Within r2SCAN with the coupling to phonons, La2Ni2Cd3 in Cmmm, No. 65 is found to have a Sommerfeld coefficient γ (r2SCAN, SOC-corrected where applicable) of 16.17 mJ/(mol K²).
Within Eliashberg theory (on r2SCAN's linear response, with PBEsol's spin-orbit correction), Hf2NbTc3 in P4/mmm, No. 123 is found to have a Sommerfeld coefficient γ (r2SCAN, SOC-corrected where applicable) of 15.10 mJ/(mol K²), an anisotropic Eliashberg Tc (r2SCAN, with any spin-orbit correction) of 0.1 K, a dimensionless e-ph coupling constant of 0.34, a superconducting Tc within the isotropic approximation to Eliashberg theory of 0.0 K, a r2SCAN λ⟨ω²⟩ with spin-orbit correction where applied of 154 meV² and an ω_log (r2SCAN, with any SOC correction) of 19.5 meV.
Within r2SCAN with the coupling to phonons, Zr4N3 in R-3m is found to have a Sommerfeld coefficient γ (r2SCAN, SOC-corrected where applicable) of 12.25 mJ/(mol K²).
Within Eliashberg theory (on r2SCAN's linear response, with PBEsol's spin-orbit correction), TiVSnC in P-3m1, No. 164 is found to have a Sommerfeld coefficient γ (r2SCAN, SOC-corrected where applicable) of 5.46 mJ/(mol K²), an anisotropic Eliashberg Tc (r2SCAN, with any spin-orbit correction) of 0.4 K, a dimensionless e-ph coupling constant of 0.34, a superconducting critical temperature Tc (isotropic Migdal–Eliashberg, r2SCAN, with any spin–orbit coupling correction) of 0.1 K, a r2SCAN London penetration depth λL in the clean limit, including any SOC correction of 58 nm and a ξ0 (clean limit, r2SCAN + any SOC correction) of 3485 nm.
Within Eliashberg theory (on r2SCAN's linear response, with PBEsol's spin-orbit correction), Sr2Ir2CuSi3 in Amm2, No. 38 is found to have a Sommerfeld coefficient γ (r2SCAN, SOC-corrected where applicable) of 9.37 mJ/(mol K²), an anisotropic Eliashberg Tc (r2SCAN, with any spin-orbit correction) of 0.0 K, a dimensionless e-ph coupling constant of 0.30, a superconducting Tc within the isotropic approximation to Eliashberg theory of 0.0 K, a r2SCAN λ⟨ω²⟩ with spin-orbit correction where applied of 211 meV² and an ω_log (r2SCAN, with any SOC correction) of 20.7 meV.
Within r2SCAN with the coupling to phonons, Sc2RuIn in P4/mmm, No. 123 is found to have a Sommerfeld coefficient γ (r2SCAN, SOC-corrected where applicable) of 3.44 mJ/(mol K²).
Within Eliashberg theory (on r2SCAN's linear response, with PBEsol's spin-orbit correction), PaSc3Os4 in P4/mmm, No. 123 is found to have a Sommerfeld coefficient γ (r2SCAN, SOC-corrected where applicable) of 7.49 mJ/(mol K²), an anisotropic Eliashberg Tc (r2SCAN, with any spin-orbit correction) of 0.0 K, a dimensionless e-ph coupling constant of 0.19, a superconducting Tc within the isotropic approximation to Eliashberg theory of 0.0 K, a r2SCAN λ⟨ω²⟩ with spin-orbit correction where applied of 55 meV² and an ω_log (r2SCAN, with any SOC correction) of 13.7 meV.
Y2Ir9B6 in P6/mmm, No. 191 was studied in Eliashberg theory (on r2SCAN's linear response, with PBEsol's spin-orbit correction), where its Sommerfeld coefficient γ (r2SCAN, SOC-corrected where applicable) equals 8.56 mJ/(mol K²), its anisotropic Eliashberg Tc (r2SCAN, with any spin-orbit correction) equals 0.0 K, its dimensionless e-ph coupling constant equals 0.25, its superconducting Tc within the isotropic approximation to Eliashberg theory equals 0.0 K, its r2SCAN λ⟨ω²⟩ with spin-orbit correction where applied equals 319 meV² and its ω_log (r2SCAN, with any SOC correction) equals 18.8 meV.
Sc2Mg3Os in P4/mmm, No. 123 was studied in Eliashberg theory (on r2SCAN's linear response, with PBEsol's spin-orbit correction), where its Sommerfeld coefficient γ (r2SCAN, SOC-corrected where applicable) equals 6.65 mJ/(mol K²), its anisotropic Eliashberg Tc (r2SCAN, with any spin-orbit correction) equals 0.0 K, its dimensionless e-ph coupling constant equals 0.22, its superconducting Tc within the isotropic approximation to Eliashberg theory equals 0.0 K, its r2SCAN λ⟨ω²⟩ with spin-orbit correction where applied equals 125 meV² and its ω_log (r2SCAN, with any SOC correction) equals 19.3 meV.
Within Eliashberg theory (on r2SCAN's linear response, with PBEsol's spin-orbit correction), SrTh3Bi4 in Cmmm, No. 65 is found to have a Sommerfeld coefficient γ (r2SCAN, SOC-corrected where applicable) of 13.25 mJ/(mol K²), an anisotropic Eliashberg Tc (r2SCAN, with any spin-orbit correction) of 0.0 K, a dimensionless e-ph coupling constant of 0.29, a superconducting Tc within the isotropic approximation to Eliashberg theory of 0.0 K, a r2SCAN λ⟨ω²⟩ with spin-orbit correction where applied of 27 meV² and an ω_log (r2SCAN, with any SOC correction) of 8.4 meV.
Zr2TiC3 in P-3m1, No. 164 was studied in r2SCAN with the coupling to phonons, where its Sommerfeld coefficient γ (r2SCAN, SOC-corrected where applicable) equals 2.31 mJ/(mol K²).
Within Eliashberg theory (on r2SCAN's linear response, with PBEsol's spin-orbit correction), Ta3AlC in Cmcm, No. 63 is found to have a Sommerfeld coefficient γ (r2SCAN, SOC-corrected where applicable) of 4.37 mJ/(mol K²), an anisotropic Eliashberg Tc (r2SCAN, with any spin-orbit correction) of 0.0 K, a dimensionless e-ph coupling constant of 0.34, a superconducting Tc within the isotropic approximation to Eliashberg theory of 0.0 K, a r2SCAN λ⟨ω²⟩ with spin-orbit correction where applied of 240 meV² and an ω_log (r2SCAN, with any SOC correction) of 16.3 meV.
La3NiGa10 in Immm, No. 71 (spin-orbit: if heavy) was studied in r2SCAN with the coupling to phonons, where its Sommerfeld coefficient γ (r2SCAN, SOC-corrected where applicable) equals 13.32 mJ/(mol K²).
Sr2Pd4P3 in I-4m2, No. 119 was studied in r2SCAN with the coupling to phonons, where its Sommerfeld coefficient γ (r2SCAN, SOC-corrected where applicable) equals 10.13 mJ/(mol K²).
ScAg5 in C2/m (spin-orbit: if heavy) was studied in r2SCAN with the coupling to phonons, where its Sommerfeld coefficient γ (r2SCAN, SOC-corrected where applicable) equals 7.99 mJ/(mol K²).
Within Eliashberg theory (on r2SCAN's linear response, with PBEsol's spin-orbit correction), SrTaN2 in R-3m is found to have a Sommerfeld coefficient γ (r2SCAN, SOC-corrected where applicable) of 6.60 mJ/(mol K²), an anisotropic Eliashberg Tc (r2SCAN, with any spin-orbit correction) of 13.7 K, a dimensionless e-ph coupling constant of 1.08, a superconducting critical temperature Tc (isotropic Migdal–Eliashberg, r2SCAN, with any spin–orbit coupling correction) of 13.3 K, a r2SCAN pairing gap variation over the Fermi surface, with spin-orbit correction if any of 19 % and a r2SCAN London penetration depth λL in the clean limit, including any SOC correction of 56 nm.
Sr10Bi4O3 in I4/mmm, No. 139 was studied in Eliashberg theory (on r2SCAN's linear response, with PBEsol's spin-orbit correction), where its Sommerfeld coefficient γ (r2SCAN, SOC-corrected where applicable) equals 19.65 mJ/(mol K²), its anisotropic Eliashberg Tc (r2SCAN, with any spin-orbit correction) equals 0.0 K, its r2SCAN electron-phonon coupling constant λ including any spin-orbit correction equals 0.30, its superconducting critical temperature Tc (isotropic Migdal–Eliashberg, r2SCAN, with any spin–orbit coupling correction) equals 0.0 K, its twice the first moment of the Eliashberg function α²F(ω) equals 65.8 meV² and its ω_log (r2SCAN, with any SOC correction) equals 9.3 meV.
Within r2SCAN with the coupling to phonons, ZrGeSi in C2/c, No. 15 is found to have a Sommerfeld coefficient γ (r2SCAN, SOC-corrected where applicable) of 3.19 mJ/(mol K²).
Within r2SCAN with the coupling to phonons, SrAgIn4 in Cmcm is found to have a Sommerfeld coefficient γ (r2SCAN, SOC-corrected where applicable) of 6.81 mJ/(mol K²).
Ti2BC in Cmcm, No. 63 was studied in r2SCAN with the coupling to phonons, where its Sommerfeld coefficient γ (r2SCAN, SOC-corrected where applicable) equals 4.61 mJ/(mol K²).
Within Eliashberg theory (on r2SCAN's linear response, with PBEsol's spin-orbit correction), ThNbSi3 in P63/mmc is found to have a Sommerfeld coefficient γ (r2SCAN, SOC-corrected where applicable) of 4.58 mJ/(mol K²), an anisotropic Eliashberg Tc (r2SCAN, with any spin-orbit correction) of 0.0 K, a dimensionless e-ph coupling constant of 0.26, a superconducting Tc within the isotropic approximation to Eliashberg theory of 0.0 K, a r2SCAN λ⟨ω²⟩ with spin-orbit correction where applied of 213 meV² and an ω_log (r2SCAN, with any SOC correction) of 21.3 meV.
Within r2SCAN with the coupling to phonons, LaCoAl4 in Pmma, No. 51 is found to have a Sommerfeld coefficient γ (r2SCAN, SOC-corrected where applicable) of 3.01 mJ/(mol K²).
Within Eliashberg theory (on r2SCAN's linear response, with PBEsol's spin-orbit correction), η-Hf3N2 in R-3m, No. 166 is found to have a Sommerfeld coefficient γ (r2SCAN, SOC-corrected where applicable) of 3.75 mJ/(mol K²), an anisotropic Eliashberg Tc (r2SCAN, with any spin-orbit correction) of 0.0 K, a dimensionless e-ph coupling constant of 0.31, a superconducting critical temperature Tc (isotropic Migdal–Eliashberg, r2SCAN, with any spin–orbit coupling correction) of 0.0 K, a r2SCAN λ⟨ω²⟩ with spin-orbit correction where applied of 423 meV² and an Allen–Dynes logarithmic average frequency of 24.7 meV.
Within Eliashberg theory (on r2SCAN's linear response, with PBEsol's spin-orbit correction), TaRuP in Pnma, No. 62 is found to have a Sommerfeld coefficient γ (r2SCAN, SOC-corrected where applicable) of 1.79 mJ/(mol K²), an anisotropic Eliashberg Tc (r2SCAN, with any spin-orbit correction) of 0.0 K, a r2SCAN electron-phonon coupling constant λ including any spin-orbit correction of 0.25, a superconducting critical temperature Tc (isotropic Migdal–Eliashberg, r2SCAN, with any spin–orbit coupling correction) of 0.0 K, a twice the first moment of the Eliashberg function α²F(ω) of 148 meV² and an ω_log (r2SCAN, with any SOC correction) of 18.7 meV.